Computed values

- diamond cubic Si [Fd-3m, cubic], boron–iron complex (B$_{\mathrm{Si}}$–Fe$_{\mathrm{i}}$), charge +1, spin 2, about Cs symmetry, nucleus: Si with 4 Si at 2.36 to 2.40 Å and 1 Fe at 2.87 Å, 2.87 Å from the atom with the most spin, mean of 2 alike: PBEsol on HSE06 geometries (remark: the isotropic part lacks core polarization) isotropic ²⁹Si hyperfine coupling a -6.05 MHz, axial ²⁹Si hyperfine coupling b (A∥ = a + 2b) -0.68 MHz